Calculated properties

At the DFT (r2SCAN) level, monoclinic Y4GaSe2S (space group #10) shows a mean Bader atomic volume of yttrium of 16.2 Å^3, a mean Bader atomic volume of gallium of 33.2 Å^3, a mean Bader atomic volume of selenium of 32.2 Å^3 and a mean Bader atomic volume of sulfur of 28.7 Å^3.
According to DFT (r2SCAN), trigonal YbAs2O6 (space group #162) has a mean Bader atomic volume of ytterbium of 14.5 Å^3, a mean Bader atomic volume of arsenic of 6.2 Å^3 and a mean Bader atomic volume of oxygen of 13.0 Å^3.
According to DFT (r2SCAN), orthorhombic SrPd5Ag7 (space group #44) has a mean Bader atomic volume of strontium of 18.3 Å^3, a mean Bader atomic volume of palladium of 17.9 Å^3 and a mean Bader atomic volume of silver of 18.2 Å^3.
At the DFT (r2SCAN) level, V2RuRh9 (space group P4/mmm) shows a mean Bader atomic volume of vanadium of 9.1 Å^3, a mean Bader atomic volume of ruthenium of 13.6 Å^3 and a mean Bader atomic volume of rhodium of 14.5 Å^3.
According to DFT (r2SCAN), hexagonal TaCrB4 (space group #191) has a mean Bader atomic volume of tantalum of 11.2 Å^3, a mean Bader atomic volume of chromium of 8.5 Å^3 and a mean Bader atomic volume of boron of 7.9 Å^3.
At the DFT (r2SCAN) level, tetragonal BaRuGa2Al (space group #123) shows a mean Bader atomic volume of barium of 27.2 Å^3, a mean Bader atomic volume of ruthenium of 28.5 Å^3, a mean Bader atomic volume of gallium of 21.2 Å^3 and a mean Bader atomic volume of aluminum of 14.4 Å^3.
According to DFT (r2SCAN), tetragonal Zr5PtGa2 (space group #140) has a mean Bader atomic volume of zirconium of 17.0 Å^3, a mean Bader atomic volume of platinum of 31.0 Å^3 and a mean Bader atomic volume of gallium of 22.2 Å^3.
At the DFT (r2SCAN) level, LaIrPdGe2 (space group P4/nmm) shows a mean Bader atomic volume of lanthanum of 20.9 Å^3, a mean Bader atomic volume of iridium of 23.0 Å^3, a mean Bader atomic volume of palladium of 19.8 Å^3 and a mean Bader atomic volume of germanium of 16.1 Å^3.
According to DFT (r2SCAN), tau-MnAl (space group P4/mmm) has a mean Bader atomic volume of manganese of 15.7 Å^3 and a mean Bader atomic volume of aluminum of 12.1 Å^3.
According to DFT (r2SCAN), CuInGeS4 (space group I-4) has a mean Bader atomic volume of copper of 14.2 Å^3, a mean Bader atomic volume of indium of 18.8 Å^3, a mean Bader atomic volume of germanium of 13.0 Å^3 and a mean Bader atomic volume of sulfur of 27.7 Å^3.
According to r2SCAN+rVV10, tetragonal TlAg2InSe4 (space group #82) has a mean Bader atomic volume of thallium of 26.6 Å^3, a mean Bader atomic volume of silver of 24.0 Å^3, a mean Bader atomic volume of indium of 21.5 Å^3 and a mean Bader atomic volume of selenium of 32.3 Å^3.
According to DFT (r2SCAN), cubic K3IrH6 (space group #225) has a mean Bader atomic volume of potassium of 21.0 Å^3, a mean Bader atomic volume of iridium of 21.6 Å^3 and a mean Bader atomic volume of hydrogen of 10.0 Å^3.
According to DFT (r2SCAN), tetragonal TaNb2Ga2 (space group #127) has a mean Bader atomic volume of tantalum of 18.4 Å^3, a mean Bader atomic volume of niobium of 15.8 Å^3 and a mean Bader atomic volume of gallium of 16.5 Å^3.
According to DFT (r2SCAN), A15 V3As (space group #223) has a mean Bader atomic volume of vanadium of 11.2 Å^3 and a mean Bader atomic volume of arsenic of 18.4 Å^3.
At the r2SCAN+rVV10 level, monoclinic C7H9N (space group #15) shows a mean Bader atomic volume of carbon of 9.9 Å^3, a mean Bader atomic volume of hydrogen of 6.4 Å^3 and a mean Bader atomic volume of nitrogen of 16.4 Å^3.
At the DFT (r2SCAN) level, tetragonal Y2Pt4GaSn3 (space group #115) shows a mean Bader atomic volume of yttrium of 17.0 Å^3, a mean Bader atomic volume of platinum of 25.5 Å^3, a mean Bader atomic volume of gallium of 15.2 Å^3 and a mean Bader atomic volume of tin of 19.3 Å^3.
According to r2SCAN+rVV10, monoclinic AgUCl6 (space group #12) has a mean Bader atomic volume of silver of 18.6 Å^3, a mean Bader atomic volume of uranium of 17.2 Å^3 and a mean Bader atomic volume of chlorine of 29.8 Å^3.
According to DFT (r2SCAN), monoclinic La2Cu2Al (space group #15) has a mean Bader atomic volume of lanthanum of 24.2 Å^3, a mean Bader atomic volume of copper of 21.0 Å^3 and a mean Bader atomic volume of aluminum of 22.4 Å^3.
According to DFT (r2SCAN), Sc4Fe3Al16 (space group P4/mmm) has a mean Bader atomic volume of scandium of 11.7 Å^3, a mean Bader atomic volume of iron of 29.2 Å^3 and a mean Bader atomic volume of aluminum of 15.3 Å^3.
According to r2SCAN+rVV10, orthorhombic FrAgCl2 (space group #63) has a mean Bader atomic volume of francium of 40.1 Å^3, a mean Bader atomic volume of silver of 21.1 Å^3 and a mean Bader atomic volume of chlorine of 29.2 Å^3.
According to r2SCAN+rVV10, monoclinic C9H14BrNO (space group #9) has a mean Bader atomic volume of carbon of 8.0 Å^3, a mean Bader atomic volume of hydrogen of 6.2 Å^3, a mean Bader atomic volume of oxygen of 16.0 Å^3, a mean Bader atomic volume of nitrogen of 8.9 Å^3 and a mean Bader atomic volume of bromine of 35.2 Å^3.
According to r2SCAN+U, 6H-SrMnO3 has a mean Bader atomic volume of strontium of 15.3 Å^3, a mean Bader atomic volume of manganese of 6.4 Å^3 and a mean Bader atomic volume of oxygen of 11.7 Å^3.
According to DFT (r2SCAN), orthorhombic V2CrIr5 (space group #55) has a mean Bader atomic volume of vanadium of 8.7 Å^3, a mean Bader atomic volume of chromium of 9.6 Å^3 and a mean Bader atomic volume of iridium of 16.6 Å^3.
At the r2SCAN+U+rVV10 level, rhombohedral TlMn3Br8 (space group #166) shows a mean Bader atomic volume of thallium of 23.3 Å^3, a mean Bader atomic volume of manganese of 12.5 Å^3 and a mean Bader atomic volume of bromine of 34.9 Å^3.
According to r2SCAN+rVV10, orthorhombic RbGeI3 (space group #19) has a mean Bader atomic volume of rubidium of 29.0 Å^3, a mean Bader atomic volume of germanium of 20.0 Å^3 and a mean Bader atomic volume of iodine of 47.3 Å^3.
At the DFT (r2SCAN) level, monoclinic KCrP2S7 (space group #5) shows a mean Bader atomic volume of potassium of 23.3 Å^3, a mean Bader atomic volume of chromium of 9.9 Å^3, a mean Bader atomic volume of phosphorus of 10.3 Å^3 and a mean Bader atomic volume of sulfur of 29.7 Å^3.
At the DFT (r2SCAN) level, monoclinic La2ZnIn3 (space group #8) shows a mean Bader atomic volume of lanthanum of 25.7 Å^3, a mean Bader atomic volume of zinc of 21.9 Å^3 and a mean Bader atomic volume of indium of 29.3 Å^3.
At the DFT (r2SCAN) level, MgPd14In (space group P4/mmm) shows a mean Bader atomic volume of magnesium of 5.4 Å^3, a mean Bader atomic volume of palladium of 16.0 Å^3 and a mean Bader atomic volume of indium of 13.9 Å^3.
At the r2SCAN+U level, Li2CoAlO4 (space group C2/m) shows a mean Bader atomic volume of lithium of 2.8 Å^3, a mean Bader atomic volume of cobalt of 7.1 Å^3, a mean Bader atomic volume of aluminum of 3.1 Å^3 and a mean Bader atomic volume of oxygen of 12.0 Å^3.
At the DFT (r2SCAN) level, monoclinic Ag6ZnIn3 (space group #11) shows a mean Bader atomic volume of silver of 18.7 Å^3, a mean Bader atomic volume of zinc of 14.7 Å^3 and a mean Bader atomic volume of indium of 19.6 Å^3.
According to r2SCAN+U+rVV10, triclinic VO(HPO4)·4H2O (space group #2) has a mean Bader atomic volume of vanadium of 7.3 Å^3, a mean Bader atomic volume of hydrogen of 1.7 Å^3, a mean Bader atomic volume of phosphorus of 2.8 Å^3 and a mean Bader atomic volume of oxygen of 15.7 Å^3.
At the DFT (r2SCAN) level, orthorhombic La11Ir4In9 (space group #65) shows a mean Bader atomic volume of lanthanum of 24.3 Å^3, a mean Bader atomic volume of iridium of 27.9 Å^3 and a mean Bader atomic volume of indium of 32.3 Å^3.